Computed values

Calculations on a Zn atom (bonded to 4 O; 3.17 Å from the defect) at an O vacancy holding two H (charge +2; as one H on metal and a hydroxyl; the missing O was bonded to 4 In; nearest metals In at 2.1 Å, In at 2.3 Å, In at 2.3 Å, In at 2.7 Å and Zn at 3.7 Å) in a-InZnO (In:Zn = 2:1) with r²SCAN (remark: such values missed their lab check; a learned potential made the glass) yield a QCC C_Q for Zn-67 of 27.4 MHz and an EFG asymmetry parameter η of 0.76. With r²SCAN, we obtain for the N-Ta pair (N_O–Ta_Hf) in o-hafnium dioxide (space group Pca21) (charge 0, at a 4-fold site of O, C1 symmetry, local vibrational mode: the only one) (remark: its lab check passed, but had no case like this; may lie within the host's longitudinal optical band) a harmonic isotopic shift on replacing ¹⁶O with ¹⁸O at a site 2.49 Å from the defect's N of -6.3 cm-1. Calculations on interstitial I (I_i) in trinickel aluminide (Ni3Al) (space group Pm-3m) (most stable site, I taken from I2 gas) with RPBE on rescaled r2SCAN geometries (remark: not checked against measurements; run without spin, though r2SCAN would give the crystal moments; the lowest interstitial has a host atom off its site, which may take a high barrier to reach; in the undisturbed crystal it would dissolve less, bind to vacancies much more strongly and perhaps move faster; the small cell strains the interstitial, raising its energy) yield a solution energy without ZPE correction of 6.07 eV and a solution energy with zero-point vibrational energy (ZPVE) evaluated at the r2SCAN level of 6.10 eV. With HSE06 ΔSCF on r2SCAN+rVV10 geometries, we obtain for a surface Al atom (bonded to 5 O, and to N of the adsorbate; 0.2 Å below the adsorbate-free surface's top heavy atom) beside intact adsorbed aniline on clean α-Al2O3(1-102) slab (coverage 0.82 per nm²) (remark: its calibration, in a metal, may not carry over) a BE(Al 2p3/2) relative to E_vac of the surface prior to adsorption (single-line experimental calibration) of 79.06 eV. With r2SCAN-D4//ωB97X-D3(BJ), we obtain for the gas-phase dissociative electron attachment e⁻ + TeMe(NHtBu) → Te(NHtBu)⁻ + CH3 (remark: not checked against measurements) a thermodynamic threshold (T = 0 K) of 0.41 eV. With PBEsol on HSE06 geometries, we obtain for Be on B's site next to Si on B's site in h-BN (space group P63/mmc) (at the measured lattice, charge +1, spin 1/2, about C1 symmetry, nucleus: Be with 3 N at 1.55 to 1.58 Å, part of the defect, 1.58 Å from the atom with the most spin) an A_iso(⁹Be) of 2.17 MHz, a dipolar hyperfine coupling constant T of ⁹Be (A∥ = a_iso + 2T) of -0.58 MHz, a CQ(⁹Be) of 2.33 MHz and a Voronoi spin population of the atom of 0.000 electrons. With HSE, we obtain for a Cu-for-Mg substitution (Cu_Mg) in ordered Mg0.5Zn0.5Se (space group P-4m2) (an ordered alloy) (remark: less sure for a partly filled d or f shell; a charge may not be stable; the host's gap may be too narrow; this method missed its lab check) a (1+/0) level relative to the valence band maximum of 0.05 eV and a (1+/0) level's depth below the conduction band minimum of 2.90 eV. Calculations on the polar Pca2₁ phase of ZrO2 with 6.25 cat.% Er and compensating vacancies on 1.56% of O sites ((001) film at +2% biaxial strain, one quasi-random Zr30Er2O63 cell, uniform polarization reversal through the tetragonal structure) with HSE06 on r2SCAN+rVV10 geometries (remark: the tetragonal structure is no minimum here, so the path may pass by others; 4f levels left out) yield a theoretical VBM–CBM gap (at the transition state) of 5.19 eV. With one-shot HSE06 on r2SCAN+rVV10 orbitals and geometries, we obtain for a free-standing (100) film of 6 cation layers cut from polar orthorhombic (Pca21) ZrO2 (polar axis c, with 1 × (3 O replaced by 2 N) on each face per 26 Å² cell) (remark: not checked against measurements; the k-mesh can miss a band edge) an E_vac − E_CBM(bulk) averaged over both faces of 3.14 eV. With HSE06 on r2SCAN geometries, we obtain for a Zn atom (bonded to 3 O; to 4 O without the defect; 2.35 Å from the defect) at an O vacancy (charge 0; the missing O was bonded to 1 In and 3 Zn; nearest metals In at 1.9 Å, Zn at 2.0 Å, Zn at 2.3 Å, Zn at 2.4 Å and In at 2.9 Å) in a-InZnO (In:Zn = 1:1) (remark: such values missed their lab check; a learned potential made the glass; it may ionize in a larger cell) a QCC C_Q for Zn-67 of 46.4 MHz. With r2SCAN-D4/SMD//B3LYP-D4, we obtain for the aqueous cleavage of the Si-Br bond of SiH2(SiH3)-Br (a cluster model of silicon after a halogen's etch) by HF2⁻ (3 further explicit waters, etchant at 1 mol/L, associative path) (remark: this method missed its lab check; the change with temperature is unreliable; rough, as its top isn't a saddle) a lg(k/s⁻¹) per bond from Eyring theory at 80 °C and c(etchant) = 1 mol/L of 7.8. With rev-vdW-DF2, we obtain for the band of the Si-O stretch of O bonded to Mg and Si (the higher in wavenumber of 2 such; one mode per cell) at the reacting site before the step Mg-O-H* + Hf(NMe2)4 → Mg-O-Hf(NMe2)3* + HNMe2 (earlier: MgCp2 binds at O-H and loses Cp as CpH, then H2O replaces the grafted group's Cp with OH, releasing CpH) on α-cristobalite SiO2(101) with a single-silanol density of 4.9 nm⁻² (1.6 nm² cell) (remark: other bonds also changed, which the equation doesn't show) a mean bond distance of the stretching bonds of 1.586 angstrom. With r²SCAN, we obtain for an O atom (bonded to 4 Zn; 3.23 Å from the defect) at interstitial H (charge -1; as H on metal; nearest metals Zn at 1.6 Å, Zn at 1.7 Å, Zn at 2.9 Å, Zn at 3.2 Å and Zn at 3.2 Å) in a-InZnO (In:Zn = 1:5) (remark: not checked against measurements; a learned potential made the glass; usually not the lowest form at this charge; includes a lasting rearrangement of the glass; without the cell's charged background, about 0.2 eV higher per unit of positive charge; with the core hole its sign may differ) an initial-state contribution to the O 1s binding energy shift from the average over O atoms in the defect-free film of -0.46 eV and an initial-state O 1s core-level binding energy shift relative to the same atom in the defect-free structure of 0.16 eV. Calculations on a Ti atom (bonded to 1 O at 1.84 Å and 5 N at 2.10 to 2.22 Å; bonded to the added O; in the electrode's outer plane) at interstitial O (1.8 Å into the amorphous SiO2 from the electrode's outer plane) in a stack of a-SiO2 between two TiN(001) contacts (1.7 extra O/nm²) with r²SCAN (remark: one small model of the interface) yield a ground-state QTAIM charge of Ti of 2.05 e. With binary-encounter-Bethe (BEB) theory on G0W0 levels//ωB97X-D3(BJ), we obtain for gaseous SiBr(OMe)2 (name: bromodimethoxosilicon) (remark: not checked against measurements) an incident electron energy at maximum ionization cross section of 74 eV. With HSE, we obtain for Bi on Ge's site next to S on Ge's site in diamond-cubic Ge (space group Fd-3m) (in its lowest form at each charge) a change in defect formation energy at -1.5% volumetric strain under hydrostatic deformation, charge state -1, Fermi level at the VBM of 99 meV, a change in defect formation energy at +1.5% volumetric strain under hydrostatic deformation, charge state -1, Fermi level at the VBM of -104 meV, a formation energy shift for q = -1 at EF = EV under -2% in-plane biaxial strain on (001), energetically preferred orientation of -164 meV, a formation energy shift for q = -1 at EF = EV under +2% in-plane biaxial strain on (001), energetically preferred orientation of -498 meV and a ΔE_form (-1% strain, uniaxial stress ∥ [110], q = -1, EF at VBM, most stable orientation) of -99 meV.